First-principles data

AlCo2Si (space group Immm) by AM05 => net spin moment 0.26 Bohr magnetons per atom
BiMn2S (space group R-3m) by PBEsol => net spin moment 1.66 Bohr magnetons per atom
VS2 (space group R-3m) by r2SCAN+D3(BJ)-ATM => net spin moment 0.32 Bohr magnetons per atom
Bi2CoO6 (space group P-31m) by PBEsol (remark: doubtful: two programs disagree under PBEsol) => net spin moment 0.28 Bohr magnetons per atom
SnRhIrMn (space group Pmmm), using the MnCoIrSn cell parameters by MS-B86bl (remark: doubtful: it relaxed to a cell whose proportions differ from the given one's by over 8%) => net spin moment 1.17 Bohr magnetons per atom
AgNi7 (space group Fm-3m) by r2SCAN => net spin moment 0.61 Bohr magnetons per atom
FePb2 (space group P42/mnm) by PBEsol (remark: not the ground state) => net spin moment 0.34 Bohr magnetons per atom
Al2AgCuCo4 (space group Cmmm), under biaxial strain of +3% in the (001) plane by PBEsol => net spin moment 0.56 Bohr magnetons per atom